DFT results

bixbyite In2O3 (space group Ia-3, cubic), diffusion of interstitial La, path: the lowest for long-range travel, charge +3; DFT-PBEsol (remark: not checked against measurements); lowest principal value of the elastic dipole difference, saddle point minus orientation-averaged ground state (positive = expansive): 2.8 eV; ΔP2 (ΔP1 ≤ ΔP2 ≤ ΔP3), principal values of the saddle-point elastic dipole minus the orientation-averaged ground-state dipole, positive = expansive: 12.3 eV; largest eigenvalue of ΔPij = Pij(saddle) − ⟨Pij(ground state)⟩ averaged over orientations (positive for lattice expansion): 15.2 eV
otherwise H-saturated Si(110) surface, band of the Si-H stretch of SiH bonded to three Si (one mode per cell) at the reacting site before the step SbH3(g) → SbH2* + H* (at two bonded surface atoms (bare Si and bare Si)), cell area 1.3 nm²; r2SCAN+rVV10 (remark: not checked against measurements; this method's intensities are noisy on Si and Ge, and weak ones by twofold or more); IR intensity per cell with the field normal to the surface: 7.5 km/mol
an O vacancy near the interface of SiO2 on the polar faces of GaN, 0.7 Å into the amorphous SiO2 from interface 1, the Ga face, (0001), of GaN against SiO2, total charge +2, reaction: H in the O vacancy + H on a nearby anion → the vacancy + H2; r2SCAN + harmonic transition-state theory (remark: one path at one site in one model; the reactants have a lower arrangement; only H's modes are counted; no tunnelling; not checked against measurements); kH/kD for the forward reaction at 125 °C: 3.9; kH/kD for the forward reaction at 400 °C: 2.4
PbZrO3 crystallized in a perovskite lattice, relaxed to zero stress, R3c symmetry; DFT-PBEsol (remark: not checked against measurements); lowest Γ-point optical phonon frequency (20-atom cell, no LO-TO splitting): 41 1/cm; highest zone-centre optical phonon frequency in the 20-atom cell without LO-TO splitting: 771 1/cm
gas-phase reaction ReF6 → ReF5 + F; a collision-limit estimate on r2SCAN-D4//PBE0-D3(BJ) (remark: not checked against measurements; spin-orbit coupling is treated only roughly); upper bound on log10(k∞/s⁻¹) at 200 °C: -29.5; upper bound on log10(k∞/s⁻¹) at 300 °C: -21.3; upper bound on log10(k∞/s⁻¹) at 400 °C: -15.5
amorphous InGaZnO_x (In/Ga/Zn molar ratio 1/4/1), O atom (bonded to 2 Ga and 1 Zn; 3.48 Å from the defect) at interstitial H (charge -1; as a hydroxyl; nearest metals Ga at 2.4 Å, Zn at 2.5 Å, Zn at 2.5 Å, Ga at 2.8 Å and In at 3.0 Å); LAK on r2SCAN geometries (remark: such values missed their lab check; a learned potential made the glass; it may ionize in a larger cell; metals trap two of the electrons, and in HSE06 such forms are almost never as stable as charge +1); oxygen-17 quadrupolar coupling C_Q: 4.68 MHz
bulk HfF4 crystal (space group C2/c), etch reaction HfF4(s) + 2 Hacnac(g) → HfF2(acnac)2(g) + 2 HF(g) (acnac = 4-iminopent-2-en-2-olate); RPBE//r2SCAN+rVV10 (remark: only r2SCAN+rVV10 has a lab check's verdict); overall reaction energy per atom removed: 0.96 eV
fcc Cu Σ3(112)[1-10] symmetric tilt GB with C solute, segregant areal density 1.6 nm^-2; RPBE (remark: the same calculation in r2SCAN missed its lab check); segregation energy at the most favorable segregation site, referenced to the lowest-energy bulk Cu site (negative means segregation is favorable): -0.40 eV
amorphous In-Ga-Zn oxide (In:Ga:Zn = 3:2:1), Ga atom (bonded to 4 O at 1.83 to 1.89 Å), defect-free, quenched sample 2; HSE06 on r2SCAN geometries (remark: such values missed their lab check; a learned potential made the glass); ⁷¹Ga quadrupolar coupling constant C_Q: 9.7 MHz
a free-standing (-111) film of 5 cation layers cut from monoclinic (P21/c) HfO2, 2×1 cell, bare; one-shot HSE06 on r2SCAN+rVV10 orbitals and geometries (remark: this method missed its lab check; the k-mesh can miss a band edge); mean bulk-based ionization potential (IP) of the top and bottom surfaces: 8.02 eV
InGaZnO4 (amorphous, low density, 5.24 g/cm³), O vacancy (charge +1; the missing O was bonded to 2 Ga and 1 Zn; nearest metals Ga at 1.8 Å, Ga at 1.8 Å, Zn at 2.1 Å, Zn at 2.9 Å and Zn at 3.6 Å); HSE06 on r2SCAN geometries (remark: not checked against measurements; a learned potential made the glass; the structure isn't a minimum in HSE06; this form is never the stable one in HSE06); overall ESR hyperfine broadening from In, Ga and H nuclei (standard deviation σ): 104.3 mT; root-mean-square width of the entire electron spin resonance spectrum arising from indium, gallium and hydrogen hyperfine interactions (neglecting the nucleus that broadens it most): 9.5 mT; normalized participation ratio of the spin density (~170-atom cell): 0.029
BuOH adsorbed on bare θ-TaN(0001), ending in Ta, coverage 1.12 per nm², intact; rev-vdW-DF2 (remark: the surface is metastable, as it has a lower form; at best metastable, as a reacted form is lower in r2SCAN+rVV10); minimum O-Ta distance between adsorbate O and surface Ta: 2.20 Å
the reaction Al(CH3)3F* → Al(CH3)3* + F* on Mo(321); harmonic transition-state theory on r2SCAN+rVV10//rev-vdW-DF2 (remark: the same calculation in rev-vdW-DF2 missed its lab check on barriers; only an estimate, as no saddle converged); log10(k_rev/s⁻¹) at 300 °C, per site at unit coverages: 1.5
amorphous InGaZnO_x (In/Ga/Zn molar ratio 4/2/3), Ga atom (neighbours O at 1.82, 1.89, 1.94 and 2.19 Å; H at 1.68 Å; nearest metal Zn at 3.03 Å; 1.68 Å from the defect) at an O vacancy holding one H (charge -1; as H on metal; the missing O was bonded to 2 In and 1 Ga; nearest metals Ga at 1.7 Å, In at 2.1 Å, Zn at 2.7 Å, In at 3.4 Å and Zn at 3.5 Å); HSE06 on r2SCAN geometries (remark: such values missed their lab check; a learned potential made the glass; it may ionize in a larger cell; metals trap two of the electrons, and in HSE06 such forms are almost never as stable as charge +1; includes a lasting rearrangement of the glass); ⁷¹Ga quadrupolar coupling constant C_Q: -16.7 MHz; EFG asymmetry parameter η: 0.60
CoSi2 (space group Fm-3m, cubic), Ge substitutional on Co (GeCo); DFT (r2SCAN); net Bader charge of germanium: -0.90 e; local magnetic moment on Ge: 0.0 Bohr magnetons; relaxation volume: 10.4 Å3; closest Ge-Si contact: 2.50 Å
amorphous TiO2 surface bearing 4.1 OH groups per nm², reaction O-H* + Ti(NMe2)4 → O-Ti(NMe2)3* + HNMe2 (Ti(NMe2)4 = tetrakis(dimethylamido)titanium) at a full inhibitor layer of aniline (bound by aniline + OH* → C6H6N* + H2O; 2.7 per nm²), 1.46 nm² supercell, gas pressure 10 Pa; transition-state theory on r2SCAN+rVV10 (remark: not checked against measurements; a surface atom is drawn up, over an unknown barrier; one patch of a glass that a learned potential made; with estimated vibrations); Arrhenius desorption energy E_des of the gaseous product, T = 250 °C: 1.11 eV; log10 of the pre-exponential factor for product desorption in s⁻¹ at 250 °C: 18.1; log10(k_des/s⁻¹) of the gaseous product at 250 °C: 7.4
(101) face of alpha-cristobalite SiO2 carrying 4.9 hydroxyls per square nanometre as single silanols, Cl atom (in Cl2H2NSi; bonded to Si; one of 2 alike) of the adsorbed product of the step O-SiCl3* + NH3 → O-SiCl2(NH2)* + HCl (earlier: SiCl4 binds at O-H and loses Cl as HCl), θ = 0.61 nm⁻²; HSE06 ΔSCF on r2SCAN+rVV10 geometries (remark: its lab check passed, but had no case like this; the product may have lower forms); Cl 2p3/2 BE (vs. E_vac of the adsorbate-free surface, one-point calibration to experiment): 205.86 eV
GaAs (space group F-43m, cubic), ordered substitutional alloy with Sb occupying 1/4 of the As sites, cell formula Ga4As3Sb, SG P-43m, charge 0, shear plane (111), shear direction [11-2], other σij = 0; RPBE (remark: not checked against measurements; earlier instabilities weren't tested); ideal shear strength τ_max (first peak of true stress vs. strain): 4.55 GPa; γ_eng at τ_peak: 28 %; Δτ_ideal/τ_ideal(pure host): -14.2 %
gaseous triazole, name: 1,2,4-triazole; r2SCAN-D4//ωB97X-D3(BJ) (remark: this method's mean absolute error is over its lab check's limit); vertical ionisation energy (VIE): 10.26 eV
the gas-phase reaction BiH2(SiMe3) → BiH2 + SiMe3; CCSD(T)//PBE0-D3(BJ) (remark: not checked against measurements); bond dissociation enthalpy at 298 K: 230.3 kJ mol⁻¹
interstitial H near the interface of amorphous HfO2 on amorphous InGa3Zn2O8, 3.4 Å into the amorphous HfO2 from interface 2, bonded to 1 O at charge +1, bonded to 2 Hf at charge -1; hybrid DFT (HSE06) (remark: one site in one model); net spin magnetic moment in charge state 0: 1 Bohr magnetons; d(H–Hf), shortest bond of the H atom, q = 0: 2.218 Å; IAO partial charge on H (charge state 0): 0.01 e; highest Hirshfeld atomic spin density, on H, q = 0: 0.35 Bohr magnetons
amorphous InGaZnO_x (In/Ga/Zn molar ratio 2/1/2), O atom (neighbours Zn at 1.95 Å (which has 3 O), Zn at 1.99 Å (4 O), In at 2.07 Å (4 O); 2.84 Å from the defect) at an O vacancy holding one H (charge +1; as H on metal; the missing O was bonded to 1 In, 1 Ga and 2 Zn; nearest metals Zn at 2.0 Å, Zn at 2.0 Å, Ga at 2.2 Å, In at 2.9 Å and Zn at 3.1 Å); r2SCAN ΔSCF (remark: not checked against measurements; a learned potential made the glass; includes a lasting rearrangement of the glass; without the cell's charged background, about 0.2 eV higher per unit of positive charge); O 1s BE shift vs. mean O BE of the defect-free film: 0.32 eV
gas-phase dissociative ionization e⁻ + CuMe2 → CuMe + CH3⁺ + 2 e⁻; CCSD(T)//ωB97X-D3(BJ) (remark: not checked against measurements); thermochemical onset at 0 K: 10.91 eV
gas-phase dissociative electron attachment e⁻ + Hnacnac → CH3NHC(CH2)CHC(CH3)NCH3 + H⁻, parent molecule: N,N'-dimethyl-2,4-pentanediimine (enamine); PBE0-D3(BJ)//ωB97X-D3(BJ) (remark: not checked against measurements); thermochemical onset at 0 K: 2.99 eV
wurtzite GaN with Sc on 33.3% of the cation sites, (0001) film at +2% biaxial strain, one quasi-random Ga32Sc16N48 cell; DFT (r2SCAN) (remark: not checked against measurements); c-axis longitudinal speed of sound under open-circuit conditions: 6.84 km/s
As-doped 2H-WS2 (P63/mmc) with 1% of S sites substituted (3.7×10²⁰ cm⁻³), neutral dopants periodically arranged in the layered bulk, cell fixed to the undoped r2SCAN+rVV10 one, spin-orbit interaction omitted; LAK on r2SCAN+rVV10 geometries (remark: not checked against measurements); number of free holes per dopant atom: 1
gaseous BiS⁻, triplet, anion of: bismuth monosulfide; r2SCAN-D4//ωB97X-D3(BJ) (remark: the singlet is spin-contaminated, so the true gap is probably about twice this); singlet–triplet electronic energy gap (ES − ET): 0.21 eV
alpha-Al2O3 (space group R-3c, rhombohedral), vacancy–C defect pair (VO–CAl), charge +1, atom: C with 2 O at 1.34 to 1.35 Å, part of the defect; r2SCAN ΔSCF (remark: such values missed their lab check; less sure, as charge may have moved towards the hole); ΔEB(C 1s) relative to C_Al (q = +1): -3.35 eV; core-hole screening contribution to the C 1s binding-energy shift with respect to substitutional C_Al with charge +1: -0.50 eV
dissociation of adsorbed CH3CH2CH3 into CH3CH2CH2* and H* on Si-terminated t-MoSi2(112) (tetragonal); harmonic transition-state theory on r2SCAN+rVV10//rev-vdW-DF2 (remark: the same calculation in rev-vdW-DF2 missed its lab check on barriers); log10 k_fwd (s⁻¹) at 200 °C: -1.1; log10 k_fwd (s⁻¹) at 300 °C: 1.2; log10 k_fwd (s⁻¹) at 400 °C: 2.7; log10(k_rev/s⁻¹) at 300 °C, per site at unit coverages: -5.9; log10 of the reaction probability per incident gas molecule at 300 °C: -11.3
gaseous ReOBr⁻, anion of: bromooxorhenium; ωB97M-V//ωB97X-D3(BJ); ground-state spin multiplicity (2S + 1): 2
gaseous SnFBr3, name: tribromofluorotin; ωB97M-V without VV10//ωB97X-D3(BJ); permanent dipole moment: 1.50 D
interstitial F in amorphous In-Ga oxide (In:Ga = 3:1), at a site where it rests at charge -1 as a fluoride ion, with F bonded to Ga at 2.02 Å, In at 2.39 Å, In at 2.44 Å, Fermi level at the conduction band minimum, against ½F2; HISS (remark: a learned potential made the glass; not checked against measurements; one site in one model); defect formation energy, q = -1: -3.09 eV